Simulation summary

According to r2SCAN, substitutional boron on the oxygen site in Ti₆O (C2/m, #12) (1 out of 4) has a lattice constant a of 5.121 Å, a lattice constant b of 8.881 Å, a lattice constant c of 4.787 Å, a mean distance from the doped site to its 6 nearest neighbours of 2.166 Å and a change in volume per atom of 1.700 %.

At the r2SCAN level, the (1 1 0) surface of Co₃GaAl₂ (P4/mmm, #123) (film thickness 8.0 Å) shows a work function of 4.94 eV.

At the HSE06 level, substitutional nickel on the rhodium site in Hf₂RhAl₃ (R-3m, #166) (1 out of 4) shows a substitution energy of 1.29 eV.

According to MACE-MPA-0 (machine-learned potential), the (110) surface of LaScPd2 (P4/mmm) (11.9 Å film) has a surface energy of 0.74 J/m².

According to PBEsol, the (0 0 1) surface of CeGaO₃ (Pnma, #62) (film thickness 5.4 Å) has a work function of 2.45 eV.

According to r2SCAN, Ta₃RuSe₈ (Cm, #8) has a density of states within about 0.4 eV of the Fermi level of 0.426 states/eV per atom.

According to optB86b-vdW, substitutional silicon on the molybdenum site in ε-MoO₃ (1 out of 8) has a net spin moment of the cell of 2 μB and a largest spin moment on one atom of 0.960 μB.

At the r2SCAN+D3(BJ) level, ordered WSTe₀.₇₅Se₀.₂₅ (Cm, #8) shows a mean distance from Se to its 3 nearest neighbours of 2.517 Å and a mean distance from Te to its 3 nearest neighbours of 2.694 Å.

According to r2SCAN, the (1 1 0) surface of Nb₃V (Fm-3m, #225) (film thickness 6.8 Å) has a density of states within about 0.2 eV of the Fermi level of 1.381 states/eV per atom.

According to PBEsol, a neutral calcium vacancy defect in ordered Sr₁.₅Ca₀.₅Zn (P4/mmm, #123) (24-atom supercell, referenced to the pure elements) has a defect formation energy of 1.01 eV.

According to HSE06+D3(BJ), substitutional antimony on the sulfur site (site 3 of 3) in TiPtS₃Se (P3m1, #156) (1 out of 12) has a substitution energy of 2.31 eV.

At the PBEsol level, the (0001) surface of Mg₄Cu₂Zn (R-3m, #166) (film thickness 7.0 Å) (remark: doubtful) shows a density of states within about 0.2 eV of the Fermi level of 0.385 states/eV per atom.

According to r2SCAN, HfGeO₄ (I4₁/amd, #141) has an energy of formation of -2.81 eV per atom.

At the PET-MAD-S 1.6 (machine-learned potential) level, substitutional tellurium on the antimony site (site 3 of 3) in Ga₆AlAsSb₆ (Imm2, #44) (1 out of 12) shows a substitution energy of -0.05 eV.

According to r2SCAN+SOC, substitutional silver on the tungsten site in WRh₃ (P6₃/mmc, #194) (1 out of 6) has a density of states within about 0.4 eV of the Fermi level of 0.802 states/eV per atom.

According to MACE-MPA-0 (machine-learned potential), the (1 1 0) surface of Mn₂IrAl (F-43m, #216) (film thickness 6.2 Å) has a surface energy of 1.92 J/m².

At the r2SCAN level, substitutional silicon on the gallium site in Nb₆PdGa (Pm-3, #200) (1 out of 4) shows a lattice constant a of 5.163 Å, a mean distance from the doped site to its 12 nearest neighbours of 2.821 Å and a change in volume per atom of -0.244 %.

According to HSE06, the (10-11) surface of LaYO₃ (P6/mmm, #191) (film thickness 8.1 Å) has a theoretical smallest direct gap of 3.722 eV.

According to HSE06, a neutral Na vacancy in NaIrPb2O6 (R3) (40-atom cell, from the pure elements) (remark: doubtful: it includes the strain energy of another functional's geometry) has a defect formation energy of 3.54 eV.

According to MACE-MPA-0 (machine-learned potential), Sr2HfBiO6 (P21/c) has a shear modulus (Hill average) of 66.40 GPa, a Young's modulus (Hill average) of 169.6 GPa, a Poisson's ratio (Hill average) of 0.277, a longitudinal speed of sound in a polycrystal of 5.423 km/s, a transverse speed of sound in a polycrystal of 3.013 km/s and an elastic Debye temperature of 405.5 K.

At the rMS-RPBEl level, Ag4AuSnSb2 (P-4m2) shows a theoretical band gap of 0.00 eV.

At the r2SCAN+D3(BJ) level, TiBr₂I (Ama2, #40) shows a lattice constant a of 6.060 Å, a lattice constant b of 6.676 Å, a lattice constant c of 12.20 Å, a density of 4.502 g/cm³, a mean distance to the nearest neighbour of 2.614 Å and a mean distance from I to its 2 nearest neighbours of 2.766 Å.

At the PBEsol level, a neutral native nickel interstitial in PdNiIn₂Bi (P3m1, #156) (30-atom supercell, referenced to the pure elements) shows a defect formation energy of 0.52 eV.

At the LDA level, the (110) surface of MnFe2Ge (F-43m) (4.0 Å film) shows a density of states within about 0.2 eV of the Fermi level of 0.885 states/eV per atom, a spin polarisation near the Fermi level of -20.05 % and a largest spin moment on one atom of 2.896 μB.